Computed values

1. tetragonal Al5 Co4 V1(1 1 0) surface (P4/mmm), 5.9 Å thick layer: r²SCAN+rVV10 (remark: doubtful) γ_surf 2.4 J/m^2
2. tetragonal Cu2 Pt3(1 1 0) surface (P4/m), 8.6 Å thick layer: rev-vdW-DF2 (remark: doubtful: it includes the strain energy of another functional's geometry) γ_surf 2.2 J/m^2
3. Cd3ZnSTe3 (R3m), (11-20) surface, 11.0 Å film: MACE-MPA-0 (machine-learned potential) γ_surf 0.2 J/m^2
4. orthorhombic Pd2 Si1 Y1(1 0 0) surface (Pnma), 3.6 Å thick layer: hybrid DFT (HSE06) (remark: doubtful: it includes the strain energy of another functional's geometry) γ_surf 1.6 J/m^2
5. orthorhombic Ba1 In5 Ir2(1 0 0) surface (Immm), 10.9 Å thick layer: DFT (LDA) (remark: doubtful: it includes the strain energy of another functional's geometry) γ_surf 1.1 J/m^2
6. cubic Al1 Mo1 Ni1 Ta1(1 1 0) surface (F4̄3m), 4.3 Å thick layer: DFT-PBEsol γ_surf 2.2 J/m^2
7. orthorhombic Ag2 As1 S4 Tl1(0 0 1) surface (I222), 12.1 Å thick layer: WC (remark: doubtful: it includes the strain energy of another functional's geometry) γ_surf 0.2 J/m^2
8. NaLiTe (P4/nmm), (100) surface, 13.4 Å film: DFT (r2SCAN) γ_surf 0.4 J/m^2
9. trigonal N3 Sc2 Zr1(101̄0) surface (P3̄m1), 11.0 Å thick layer: r²SCAN+SOC (remark: doubtful: it includes the strain energy of another functional's geometry) γ_surf 2.8 J/m^2
10. monoclinic Ir7 Rh3(0 1 0) surface (C2/m), 7.6 Å thick layer: PET-OMat-S (machine-learned potential) γ_surf 2.8 J/m^2
11. CdZn2Te3 (Cmc21), (100) surface, 13.1 Å film: r²SCAN+SOC (remark: doubtful: it includes the strain energy of another functional's geometry) γ_surf 0.3 J/m^2
12. Ti3VC3 (Cmcm), (001) surface, 4.3 Å film: DFT-PBEsol γ_surf 2.0 J/m^2
13. Ag7Cu3 (P4/mmm), (110) surface, 8.1 Å film: HISS (remark: doubtful: it includes the strain energy of another functional's geometry) γ_surf 1.0 J/m^2
14. BiGaTeO6 (P312), (11-20) surface, 7.8 Å film: DFT-PBEsol γ_surf 1.1 J/m^2
15. tetragonal Cu4 La5 Zn1(1 1 0) surface (P4/mmm), 7.6 Å thick layer: r²SCAN+D4 (remark: doubtful: it includes the strain energy of another functional's geometry) γ_surf 1.0 J/m^2
16. Ag3TeSe4 (Pmn21), (110) surface, 11.0 Å film: DFT (r2SCAN) γ_surf 0.1 J/m^2
17. monoclinic O6 Th1 Ti1 Zr1(0 1 0) surface (Cm), 3.9 Å thick layer: DFT-PBEsol γ_surf 0.9 J/m^2
18. delta-Pd₂Al₃(101̄0) surface, 7.3 Å thick layer: DFT (r2SCAN) γ_surf 1.9 J/m^2
19. Fr2MoOCl5 (I4mm), (100) surface, 7.3 Å film: DFT-PBEsol γ_surf 0.1 J/m^2
20. Sr2IrGe (Amm2), (010) surface, 11.8 Å film: BLYP (remark: doubtful: it includes the strain energy of another functional's geometry) γ_surf 0.6 J/m^2
21. hexagonal As1 Au1 La1(112̄0) surface (P6₃/mmc), 8.8 Å thick layer: vdW-DF (remark: doubtful: it includes the strain energy of another functional's geometry) γ_surf 0.6 J/m^2
22. tetragonal Ir1 Nb3 Pt2(1 1 0) surface (P4/mmm), 7.9 Å thick layer: DFT-PBEsol γ_surf 2.9 J/m^2
23. hexagonal Au1 Ge2 In3 Yb3(101̄0) surface (P6̄2m), 6.3 Å thick layer: PET-OMat-S (machine-learned potential) γ_surf 0.8 J/m^2
24. trigonal Ag5 Al1(101̄0) surface (P3̄m1), 10.0 Å thick layer: PET-OMat-S (machine-learned potential) γ_surf 0.8 J/m^2
25. B3NPAs (Cm), (010) surface, 8.9 Å film: SG4 (remark: doubtful: it includes the strain energy of another functional's geometry) γ_surf -0.1 J/m^2
26. orthorhombic Ga1 N1 O1 Zn1(0 1 0) surface (Pmc2₁), 11.2 Å thick layer: DFT (LDA) (remark: doubtful: it includes the strain energy of another functional's geometry) γ_surf 1.6 J/m^2
27. tetragonal Ga1 Se1 Zr1(1 0 0) surface (P4/nmm), 5.5 Å thick layer: MACE-MPA-0 (machine-learned potential) γ_surf 1.2 J/m^2
28. monoclinic Ge3 S1 Se1 Te1(0 1 0) surface (Cm), 7.9 Å thick layer: DFT (r2SCAN) (remark: doubtful: it includes the strain energy of another functional's geometry) γ_surf 0.2 J/m^2
29. tetragonal Se4 V5(1 0 1) surface (I4/m), 12.3 Å thick layer: r²SCAN+SOC (remark: doubtful: it includes the strain energy of another functional's geometry) γ_surf 1.2 J/m^2
30. tetragonal Be1 Mg1 Se2(1 1 0) surface (I4̄2d), 4.0 Å thick layer: DFT (LDA) (remark: doubtful: it includes the strain energy of another functional's geometry) γ_surf 0.5 J/m^2
31. trigonal Pt2 Ru1 Sc3(101̄0) surface (P3̄m1), 11.8 Å thick layer: DFT (r2SCAN) γ_surf 1.7 J/m^2
32. tetragonal Ru5 Sc4 Zr1(1 1 0) surface (P4/mmm), 6.8 Å thick layer: DFT-PBEsol γ_surf 2.2 J/m^2